First-principles data

Formula, System, Theory, Remark, "Rate coefficient for ionization by electron impact (Maxwell–Boltzmann distribution, k_BT_e = 2 eV) [m³/s]", "Rate coefficient for ionization by electron impact (Maxwell–Boltzmann distribution, k_BT_e = 3 eV) [m³/s]", "Rate coefficient for ionization by electron impact (Maxwell–Boltzmann distribution, k_BT_e = 5 eV) [m³/s]", "Rate coefficient for ionization by electron impact (Maxwell–Boltzmann distribution, k_BT_e = 10 eV) [m³/s]"
gaseous SeOF, name: fluorooxoselenium, binary-encounter-Bethe (BEB) theory on Hartree-Fock orbitals with an ωB97M-V threshold, not checked against measurements, 7.7e-17, 6.8e-16, 4.9e-15, 2.9e-14
gaseous MoCl(OEt), name: chloro(ethoxo)molybdenum, binary-encounter-Bethe (BEB) theory on Hartree-Fock orbitals with an ωB97M-V threshold, not checked against measurements; Hartree-Fock's electronic state may differ from DFT's, 4.5e-16, 3.2e-15, 2e-14, 1e-13
gaseous ClF5, name: chlorine pentafluoride, binary-encounter-Bethe (BEB) theory on Hartree-Fock orbitals with an ωB97M-V threshold, not checked against measurements, 1.1e-17, 1.8e-16, 2.4e-15, 2.3e-14
gaseous AlH(NHtBu), name: (tert-butylamido)hydridoaluminium, binary-encounter-Bethe (BEB) theory on Hartree-Fock orbitals with an ωB97M-V threshold, not checked against measurements, 8.4e-16, 4.8e-15, 2.6e-14, 1.2e-13
gaseous OsOF2, name: difluorooxoosmium, binary-encounter-Bethe (BEB) theory on Hartree-Fock orbitals with an ωB97M-V threshold, not checked against measurements; Hartree-Fock's electronic state may differ from DFT's, 1e-16, 8.6e-16, 6.2e-15, 3.8e-14
gaseous BHF2, name: difluoroborane, binary-encounter-Bethe (BEB) theory on Hartree-Fock orbitals with an ωB97M-V threshold, not checked against measurements, 8e-18, 1.4e-16, 1.6e-15, 1.4e-14
gaseous Ga(vinyl), name: vinylgallium, binary-encounter-Bethe (BEB) theory on Hartree-Fock orbitals with an ωB97M-V threshold, not checked against measurements, 6.3e-16, 3.6e-15, 1.8e-14, 7.3e-14
gaseous TaCl(OMe), name: chloro(methoxo)tantalum, binary-encounter-Bethe (BEB) theory on Hartree-Fock orbitals with an ωB97M-V threshold, not checked against measurements; Hartree-Fock's electronic state may differ from DFT's; a ground state's spin is unsure; spin-contaminated, 7.2e-16, 4.2e-15, 2.2e-14, 9.7e-14
gaseous ICl, name: iodine monochloride, binary-encounter-Bethe (BEB) theory on Hartree-Fock orbitals with an ωB97M-V threshold, not checked against measurements, 3.5e-16, 2.6e-15, 1.5e-14, 7e-14
gaseous VO2(OH), name: hydroxodioxovanadium, binary-encounter-Bethe (BEB) theory on Hartree-Fock orbitals with an ωB97M-V threshold, not checked against measurements; its ionization threshold is unsure; Hartree-Fock's electronic state may differ from DFT's, 5.8e-17, 6.7e-16, 5.9e-15, 3.8e-14
gaseous SiCpH2, name: (cyclopentadienyl)dihydridosilicon, binary-encounter-Bethe (BEB) theory on Hartree-Fock orbitals with an ωB97M-V threshold, not checked against measurements, 7.7e-16, 4.6e-15, 2.5e-14, 1.1e-13
gaseous GaCl2(OiPr), name: dichloro(isopropoxo)gallium, binary-encounter-Bethe (BEB) theory on Hartree-Fock orbitals with an ωB97M-V threshold, not checked against measurements, 2e-16, 2.2e-15, 1.8e-14, 1.1e-13
gaseous Ir(allyl)(CO)2, name: (allyl)dicarbonyliridium, binary-encounter-Bethe (BEB) theory on Hartree-Fock orbitals with an ωB97M-V threshold, not checked against measurements; Hartree-Fock's electronic state may differ from DFT's, 6.6e-16, 4.4e-15, 2.5e-14, 1.2e-13
gaseous Mo(NtBu)2Cl, name: bis(tert-butylimido)chloromolybdenum, binary-encounter-Bethe (BEB) theory on Hartree-Fock orbitals with an ωB97M-V threshold, not checked against measurements; Hartree-Fock's electronic state may differ from DFT's, 7.7e-16, 5.8e-15, 3.8e-14, 2.1e-13
gaseous SiHF2Br, name: bromodifluorosilane, binary-encounter-Bethe (BEB) theory on Hartree-Fock orbitals with an ωB97M-V threshold, not checked against measurements, 1.2e-16, 1.1e-15, 8.5e-15, 4.9e-14
gaseous PF2Cl, name: chlorodifluorophosphine, binary-encounter-Bethe (BEB) theory on Hartree-Fock orbitals with an ωB97M-V threshold, not checked against measurements, 7.6e-17, 8e-16, 6.4e-15, 4e-14
gaseous Sn(OH)(OiPr), name: hydroxo(isopropoxo)tin, binary-encounter-Bethe (BEB) theory on Hartree-Fock orbitals with an ωB97M-V threshold, not checked against measurements, 3.1e-16, 2.6e-15, 1.7e-14, 9.5e-14
gaseous Nb(NtBu)(NEt2)2, name: (tert-butylimido)bis(diethylamido)niobium, binary-encounter-Bethe (BEB) theory on Hartree-Fock orbitals with an ωB97M-V threshold, not checked against measurements; Hartree-Fock's electronic state may differ from DFT's, 1.7e-15, 1e-14, 5.8e-14, 2.9e-13
gaseous TiCl3(OSiMe3), name: trichloro(trimethylsiloxo)titanium, binary-encounter-Bethe (BEB) theory on Hartree-Fock orbitals with an ωB97M-V threshold, not checked against measurements; Hartree-Fock's electronic state may differ from DFT's, 3e-16, 3.2e-15, 2.6e-14, 1.5e-13
gaseous Mg(OAc), name: (acetato)magnesium, binary-encounter-Bethe (BEB) theory on Hartree-Fock orbitals with an ωB97M-V threshold, not checked against measurements, 1.1e-15, 4.7e-15, 1.9e-14, 7.5e-14
gaseous MgI2, name: magnesium diiodide, binary-encounter-Bethe (BEB) theory on Hartree-Fock orbitals with an ωB97M-V threshold, not checked against measurements, 8.2e-16, 5.9e-15, 3.2e-14, 1.3e-13
gaseous CaBr, name: calcium monobromide, binary-encounter-Bethe (BEB) theory on Hartree-Fock orbitals with an ωB97M-V threshold, not checked against measurements, 2.8e-15, 1.1e-14, 3.7e-14, 1.1e-13
gaseous ReO2Cl3, name: trichlorodioxorhenium, binary-encounter-Bethe (BEB) theory on Hartree-Fock orbitals with an ωB97M-V threshold, not checked against measurements; Hartree-Fock's electronic state may differ from DFT's, 1.5e-16, 1.7e-15, 1.4e-14, 8.5e-14